Simulation summary

[RPBE] Mo2S3Te [P3m1], neutral Mo vacancy (next to 3 S and 3 Te), 24-atom cell, from the pure elements (remark: doubtful: it includes the strain energy of another functional's geometry): E_form = 3.36 eV
[r2SCAN+D3(BJ)] Sn4S4SeTe3 [R3m, No. 160], neutral Sn antisite on the Te site, 24-atom cell, chemical potentials of the pure elements (remark: doubtful: it includes the strain energy of another functional's geometry): E_form = 0.72 eV
[GGA-PBEsol] MgAlInTiN4 [P3m1], neutral Mg vacancy, 32-atom cell, from the pure elements: E_form = 5.09 eV
[PBE+D3(BJ)] InGa3TeSe3 [P3m1, No. 156], neutral Se monovacancy (site 1 of 3), biaxially strained by -2.4% in the (0001) plane (ordered-cell indices), supercell of 32 atoms, chemical potentials of the pure elements: E_form = 3.00 eV
[GGA-PBEsol] half-Heusler ScNiSb, neutral Sb monovacancy, 48-atom cell, chemical potentials of the pure elements (remark: doubtful): E_form = 5.23 eV
[GGA-PBE] SnSb2S2Te2, neutral S antisite on the Te site (next to 3 Sb) in a sheet, -0.5% in-plane biaxial strain, 28-atom supercell, referenced to the pure elements: E_form = -0.15 eV
[DFT-LDA] TiGeO4 [Cmmm], neutral Ti vacancy, 24-atom cell, from the pure elements (remark: doubtful: it includes the strain energy of another functional's geometry): E_form = 15.61 eV
[rev-vdW-DF2] Hf3SnSe8 [P-3m1, No. 164], neutral Hf monovacancy, 36-atom cell, chemical potentials of the pure elements (remark: doubtful: it includes the strain energy of another functional's geometry): E_form = 6.78 eV
[AM05] InGaAl2N4 [Pm], neutral N vacancy (site 3 of 4), 32-atom cell, from the pure elements (remark: doubtful: it includes the strain energy of another functional's geometry): E_form = 4.17 eV
[GGA-PBEsol] In4AlP5 [Cm, No. 8], neutral P monovacancy (site 2 of 5), 30-atom cell, chemical potentials of the pure elements: E_form = 2.43 eV
[PET-OMat-S (machine-learned potential)] InGa3Al2P6 [P1, No. 1], neutral P self-interstitial, 24-atom cell, chemical potentials of the pure elements: E_form = 3.09 eV
[GGA-PBEsol] Ge9Si [R3m, No. 160], neutral Cu at an interstitial site, 40-atom supercell, Si-rich conditions: E_form = 1.40 eV
[GGA-PBEsol] MgCdSnSiO6 [R3, No. 146], neutral Cd antisite on the Sn site, 70-atom cell, chemical potentials of the pure elements: E_form = 4.69 eV
[PBEsol+D3(BJ)] MgZn5O6 [P3m1, No. 156], neutral O self-interstitial, 36-atom cell, chemical potentials of the pure elements (remark: doubtful: it includes the strain energy of another functional's geometry): E_form = 1.29 eV
[r2SCAN meta-GGA] Pb2SSe [R-3m, No. 166], neutral Se monovacancy, 28-atom cell, chemical potentials of the pure elements (remark: doubtful: it includes the strain energy of another functional's geometry): E_form = 2.75 eV
[GGA-PBE] CrFeCoSi [F-43m, No. 216], neutral Co monovacancy, 32-atom cell, chemical potentials of the pure elements (remark: doubtful): E_form = 1.16 eV
[RPBE] SnGeSTe [R3m, No. 160], neutral S antisite on the Te site, 28-atom cell, chemical potentials of the pure elements (remark: doubtful: it includes the strain energy of another functional's geometry): E_form = -0.38 eV
[WC] HfTa2C3 [P-3m1], neutral Hf vacancy, 24-atom cell, from the pure elements (remark: doubtful: it includes the strain energy of another functional's geometry): E_form = 6.65 eV
[PBE+D3(BJ)] Hg3Zn2CdS3Se3 [P31m], neutral S-on-Se antisite, 36-atom cell, from the pure elements (remark: doubtful: it includes the strain energy of another functional's geometry): E_form = -0.24 eV
[DFT-LDA] MgZn4O5 [Cm], neutral Zn vacancy (site 3 of 4), 30-atom cell, from the pure elements (remark: doubtful: it includes the strain energy of another functional's geometry): E_form = 6.03 eV
[GGA-PBE] MgZnW2O8 [P2, No. 3], neutral W monovacancy (site 2 of 2), 24-atom cell, chemical potentials of the pure elements: E_form = 12.63 eV
[PBE+D3] hexagonal GeO2, neutral O monovacancy, 27-atom supercell, Ge-rich conditions (remark: doubtful: it includes the strain energy of another functional's geometry): E_form = 0.34 eV
[vdW-DF] GeSb2S2Te2 [R3m, No. 160], neutral Sb self-interstitial, 28-atom cell, chemical potentials of the pure elements (remark: doubtful: it includes the strain energy of another functional's geometry): E_form = 3.20 eV
[r2SCAN meta-GGA] TiC [R-3m, No. 166], neutral C monovacancy, +3% biaxial (111) strain, 32-atom supercell, C-rich conditions: E_form = 1.04 eV
[GGA-PBEsol] TiNbC2 [P4/mmm, No. 123], neutral C monovacancy (next to 4 Nb and 2 Ti), 32-atom cell, chemical potentials of the pure elements: E_form = 0.44 eV
[PET-OMat-S (machine-learned potential)] AlGaN2 [Cm, No. 8], neutral H at an interstitial site, -1% biaxial (11-20) strain, 32-atom supercell, elemental reference states: E_form = 2.24 eV
[PBE+D3(BJ)] WSeS [P-3m1], neutral W vacancy (next to 6 S), 36-atom cell, from the pure elements: E_form = 5.82 eV
[PET-MAD-S 1.6 (machine-learned potential)] Y2Sc2InN5 [Cm, No. 8], neutral Y monovacancy (site 2 of 2), 30-atom cell, chemical potentials of the pure elements: E_form = 9.05 eV
[PBE+D3(BJ)] WMoSe4 [P-6m2, No. 187], neutral Se antisite on the Mo site, -1.2% biaxial (0001) strain, 24-atom supercell, elemental reference states: E_form = 5.34 eV
[GGA-PBEsol] 4H-BaRuO3, neutral Ba monovacancy (site 1 of 2), 40-atom cell, chemical potentials of the pure elements: E_form = 5.62 eV
[GGA-PBE] GaAl3O6 [R3, No. 146], neutral Ga antisite on the Al site (site 2 of 3), 70-atom cell, chemical potentials of the pure elements: E_form = 3.05 eV
[DFT-LDA] SnSiO4 [Cmmm], neutral O vacancy (4-fold site), 24-atom cell, from the pure elements (remark: doubtful: it includes the strain energy of another functional's geometry): E_form = 4.25 eV